## SiH2F adsorbed on Ru/Si-terminated CsCl-type RuSi(110)
RPBE//rev-vdW-DF2 results
remark: the same calculation in rev-vdW-DF2 missed its lab check
ΔEf (vs. HF(g), SiH4(g), H2(g)): -1.86 eV

## self-trapped holes (a peroxide at charge +2) in amorphous In-Ga oxide (In:Ga = 2:1), on atoms within a few Å of an O site at the top of the valence band, originally bonded to Ga at 1.82 Å, In at 2.11 Å, In at 2.25 Å, Fermi level at the conduction band minimum, against the perfect film
HSE06 (relaxed in HSE06) results
remark: a learned potential made the glass; not checked against measurements, and a related check on crystals missed; one site in one model
defect formation energy E^f[X^q] for q = +2: 2.91 eV
defect formation energy E^f[X^q] for q = +1: 1.75 eV

## Ni-terminated δ-Ni2Si(100) (axes b < a < c) with adsorbed cyclo[CH(Si)CHCHCHCH]
optB88-vdW//rev-vdW-DF2 results
remark: the same calculation in rev-vdW-DF2 missed its lab check
ΔEf (vs. SiH4(g), CH4(g), H2(g)): 3.77 eV

## MoO adsorbed on Mo(110)
RPBE//rev-vdW-DF2 results
remark: the same calculation in rev-vdW-DF2 missed its lab check
formation energy relative to Mo(s), H2O(g) and H2(g): 0.12 eV

## CH3CHCH(ads) on CoSi2(110) with Co/Si termination
rev-vdW-DF2 results
remark: this method missed its lab check
formation energy (reference species: CH4(g), H2(g)): 1.91 eV

## interstitial O2 in amorphous InGaZnO_x (In:Ga:Zn = 1:3:6), void-edge site that at charge 0 holds triplet O2 bound end-on to Zn, O–Zn = 2.32 Å, distal O not bonded to a metal, Fermi energy at the conduction band bottom, O2 gas as reference
r²SCAN results
remark: a learned potential made the glass; not checked against measurements, and a related check on crystals missed; without dispersion; one site in one model
defect formation energy E^f[X^q] for q = 0: 0.63 eV
defect formation energy E^f[X^q] for q = -1: -0.23 eV

## SiH2Cl adsorbed on Co/Si-terminated CoSi(100) precovered with 8.5 Cl per nm², 1.17 nm² cell
RPBE//rev-vdW-DF2 results
remark: the same calculation in rev-vdW-DF2 missed its lab check on clean surfaces; the surface itself rearranges; the layer rearranges into a higher form than its reference, and a lower one may exist
ΔEf (vs. SiH4(g), HCl(g), H2(g)): 0.78 eV
coverage-induced change in adsorption energy from the clean surface (positive if weaker): 2.17 eV

## interstitial H in amorphous In-Ga-Zn oxide (In:Ga:Zn = 2:1:1), mean over sites, Fermi level at the conduction band minimum, against ½H2
r²SCAN results
remark: a learned potential made the glass; not checked against measurements; some of its traps are shallow in r2SCAN, and may ionise in a larger cell
defect formation energy E^f[X^q] for q = -1: 0.92 eV

## Al(N(CH3)3) adsorbed on Al-terminated Al3Ti(110)
r2SCAN+rVV10//rev-vdW-DF2 results
remark: the same calculation in rev-vdW-DF2 missed its lab check
E_form using solid Al and CH4, NH3 and H2 gases as references: 1.93 eV

## Ta(HCl)(NH) on N-terminated ε-TaN(10-11)
rev-vdW-DF2 results
remark: this method missed its lab check; some starts fell apart, so it may be short-lived
E_form using solid Ta and HCl, NH3 and H2 gases as references: -0.86 eV

## atomic H adsorbed on Ir(111) precovered with 2.5 (MeCp) per nm², supercell area of 1.61 nm²
optB88-vdW//rev-vdW-DF2 results
remark: the same calculation in rev-vdW-DF2 missed its lab check on clean surfaces
H2(g)-referenced formation energy: -0.39 eV

## nitrogen incorporated in place of oxygen in an amorphous In-Zn-O network (In-to-Zn ratio of 2 to 1), O site with O–In bonds of 2.05, 2.11 and 2.13 Å before defect formation, εF at the CBM, μ = ½E(N2) and ½E(O2)
HISS results
remark: a learned potential made the glass; not checked against measurements, and a related check on crystals missed; a single hole may be bound too weakly; one site in one model
defect formation energy E^f[X^q] for q = 0: 4.53 eV

## HfCl2(ads) on HfN(100) with Hf/N termination
RPBE//rev-vdW-DF2 results
remark: the same calculation in rev-vdW-DF2 missed its lab check
formation energy relative to Hf(s), HCl(g) and H2(g): -3.33 eV

## fluorine incorporated in place of oxygen in an amorphous In-Zn-O network (In-to-Zn ratio of 1 to 2), at an O site originally bonded to Zn at 1.95 Å, In at 2.15 Å, In at 2.23 Å, Zn at 2.46 Å, In at 2.48 Å, Fermi level at the conduction band minimum, against ½F2 and ½O2
HSE06 (relaxed in HSE06) results
remark: a learned potential made the glass; not checked against measurements; one site in one model
defect formation energy E^f[X^q] for q = +1: -1.32 eV
defect formation energy E^f[X^q] for q = -1: 1.52 eV

## AlH(CH3) adsorbed on the CO-precovered (8.5 nm⁻²), Al/Ni-terminated NiAl(110) surface, supercell area of 0.94 nm²
rev-vdW-DF2 results
remark: this method missed its lab check on clean surfaces; the layer rearranges into a higher form than its reference, and a lower one may exist
formation energy with respect to solid Al and gas-phase CH4: 0.12 eV

## SiH2* on the Si-terminated hexagonal MoSi2(10-11) surface
rev-vdW-DF2 results
remark: this method missed its lab check; some starts fell apart, so it may be short-lived
formation energy (reference species: SiH4(g), H2(g)): -0.80 eV

## chlorine incorporated in place of oxygen in an amorphous In-Ga-O network (In-to-Ga ratio of 1 to 1), averaged over sites, Fermi level at EC, chemical potentials from ½Cl2 and ½O2
HISS results
remark: a learned potential made the glass; not checked against measurements; some of its traps are shallow in r2SCAN, and may ionise in a larger cell
defect formation energy E^f[X^q] for q = -1: 3.55 eV

## Ru(CH3NC(CH3)NCH2)* on Al-terminated RuAl(100)
RPBE//rev-vdW-DF2 results
remark: the same calculation in rev-vdW-DF2 missed its lab check
E_form using solid Ru and CH4, NH3 and H2 gases as references: 5.61 eV

## surface-bound CH2CH on silicon-terminated Mo5Si3(110)
rev-vdW-DF2 results
remark: this method missed its lab check
formation energy (reference species: CH4(g), H2(g)): 1.62 eV

## surface-bound CH3CH(CH3)N on silicon-terminated NiSi2(111)
RPBE//rev-vdW-DF2 results
remark: the same calculation in rev-vdW-DF2 missed its lab check
ΔEf (vs. CH4(g), NH3(g), H2(g)): 3.59 eV

## F interstitial in 3:2:1 (In:Ga:Zn) amorphous In-Ga-Zn oxide, fluoride site at q = -1, bond lengths F–Ga 2.04 Å and F–In 2.21 Å, EF at the CBM, referenced to ½F2
HSE06 (relaxed in HSE06) results
remark: a learned potential made the glass; not checked against measurements; one site in one model
defect formation energy E^f[X^q] for q = -1: -3.02 eV

## CH3C(C)CHCC on Ru(0001)
RPBE//rev-vdW-DF2 results
remark: the same calculation in rev-vdW-DF2 missed its lab check
formation energy (reference species: CH4(g), H2(g)): 7.53 eV

## F interstitial in 3:1:1 (In:Ga:Zn) amorphous In-Ga-Zn oxide, at a site where it rests at charge -1 as a fluoride ion, with F bonded to Ga at 1.95 Å, Zn at 2.12 Å, In at 2.25 Å, Fermi level at the conduction band minimum, against ½F2
HSE06 (relaxed in HSE06) results
remark: a learned potential made the glass; not checked against measurements; one site in one model; includes a lasting rearrangement of the glass
defect formation energy E^f[X^q] for q = -1: -2.93 eV

## substitutional N at the O site in a-InGaZnO with In:Ga:Zn = 3:1:2, O site with O–In bonds of 2.07, 2.13 and 2.15 Å before defect formation, εF at the CBM, μ = ½E(N2) and ½E(O2)
DD-PBE0 results
remark: a learned potential made the glass; not checked against measurements, and a related check on crystals missed; one site in one model
defect formation energy E^f[X^q] for q = -1: 4.66 eV